Calculated properties

wurtzite CoO(0001) with 5.7 bridging OH per nm² (a model of native cobalt oxide), reaction C2H5O* + H2 → EtOH + H* at a full inhibitor layer of ethanol (bound by EtOH + OH* → C2H5O* + H2O; 5.7 per nm²), 1.40 nm² cell
functional: r2SCAN+rVV10
remark: the reference surface relaxed to a lower form
length of the new H-Co bond in the product: 1.59 Å